Computed values

KTl₂RuBr₆ [R-3] by r2SCAN+rVV10 → nearest-neighbour bond length d(Ru–Br) 2.51 Å, nearest-neighbour bond length d(K–Br) 3.16 Å, nearest-neighbour bond length d(Tl–Br) 3.34 Å
Zr₆Zn₅Al [Immm] by r2SCAN → formation energy -0.33 eV per atom
BaIn2Sn [P21/m] by r2SCAN → unscreened free-carrier plasma energy ħω_p 2.83 eV, lowest principal unscreened plasma frequency 1.63 eV, lowest plasmon energy 10.45 eV, solar absorptance of an opaque sample 44 %, daylight transmission at 10 nm thickness 20 %, spectral width of the hyperbolic regime 0.00 eV
In₂GePo [I-42d] by HSE06 → computed E_gap 0.00 eV
SrNiAgGe2 [I-4m2] by r2SCAN → absolute value of eQV_zz/h at the nickel nucleus 0.979 MHz, max. NQR freq. (Ni) 0.489 MHz, electric field gradient V_zz at Ag 2.60 ×10²¹ V/m², η_Q(Ag) 0.00, electric field gradient V_zz at Ge 7.10 ×10²¹ V/m², η_Q(Ge) 0.36
Y₂Ru₂Ge₂C [C2/m] by r2SCAN → L* value 73, a* coordinate in CIELAB color space 0.00, b* (CIELAB color) 2, chroma (C*_ab) 2
SrRhIrP₂ [I-4m2] by r2SCAN → absorptive part of the interband relative permittivity at 0.5 eV 18, absorptive part of the interband relative permittivity at 0.75 eV 14, absorptive part of the interband relative permittivity at 1 eV 14, absorptive part of the interband relative permittivity at 1.25 eV 17, absorptive part of the interband relative permittivity at 1.5 eV 15, absorptive part of the interband relative permittivity at 2 eV 10
C₁₅H₁₂Cl₂N₂O₃ [Cc] by r2SCAN+rVV10 → nearest-neighbour bond length d(C–Cl) 1.73 Å
V₂Ni₂Ga [Cmmm] by r2SCAN → shear modulus G 46.6 GPa, elastic modulus 128 GPa, Poisson ratio (ν) 0.37, ρ 7.80 g/cm3, bulk modulus (K) 165 GPa, Ranganathan–Ostoja-Starzewski anisotropy index 28
Sc₃CuN [Imma] by r2SCAN → reflectivity for light of wavelength 450 nm 39 %, reflectivity for light of wavelength 550 nm 41 %, reflectivity for light of wavelength 633 nm 41 %, reflectivity for light of wavelength 650 nm 41 %
WMoCr [P3m1] by r2SCAN → saturation magnetization 0.063 T, spin polarization at E_F -17 %
Ca₂RhVO₆ [P2₁/c] by r2SCAN + SOC → spin-splitting energy ΔE (VB) 0.00 meV, linear-in-k valence-band spin-splitting parameter 0.00 eV Å, conduction-band spin splitting 0.00 meV, linear spin-splitting coefficient of the conduction band 0.00 eV Å
Nb₄AuC₂O [P-6m2] by r2SCAN → V/N 13.2 Å³/atom
Rb₂Pt₃ZrS₆ [Fmmm] by r2SCAN → V/N 24.7 Å³/atom
Na₄CdSi₂Se₆ [C2] by r2SCAN + SOC → spin-splitting energy ΔE (VB) 26 meV, conduction-band spin splitting 0.00 meV
CoW3(PO4)6 [R3] by r2SCAN+U shifted to the HSE06 gap → static index of refraction (electronic only) 1.97, high-frequency dielectric constant 3.89, index of refraction at 589 nm 1.90, optical anisotropy Δn in the long-wavelength limit 0.010, birefringence at 589 nm 0.070, direct-transition absorption onset at α = 1 × 10⁴ cm⁻¹ 1.32 eV
Ca4NpN4 [C2/m] by HSE06 → computed E_gap 1.07 eV
Pd₄CuAl₅ [P4/mmm] by r2SCAN → spectral width of the hyperbolic regime 0.00 eV, average imaginary part of the interband relative permittivity (800–2500 nm) 24
K2BaNpS4 [P2/m] by r2SCAN+rVV10 → electron effective mass along b 4.7 m_e, m_e* at 2° from a 11 m_e
In₂Al [I4/mcm] by r2SCAN → maximum ρλ over the transport axes 8.82 ×10⁻¹⁶ Ω m²
CaCu₃Ir₄O₁₂ [Im-3] by r2SCAN → mean Cu spin moment together with the spin it induces in its surroundings 0.57 μ_B, mean Ir spin moment together with the spin it induces in its surroundings 0.65 μ_B
Na2CoCl4 [Pnma] by r2SCAN+U → c-axis hole mass m_h,c 4.5 m_e, hole effective mass along the b axis 34 m_e
CsCdPO₄ [P2₁] by r2SCAN + SOC → spin-splitting energy ΔE (VB) 0.00 meV, conduction-band spin splitting 0.00 meV
LiMnF4·H2O [Pnma] by r2SCAN+U → Curie point T_c 33 K, mean-field critical temperature 69 K, asymptotic Curie temperature 69 K, magnon bandwidth 18 meV, quadratic spin-wave dispersion coefficient 9.1 meV Å², magnetic exchange stiffness (A_ex) 0.16 pJ/m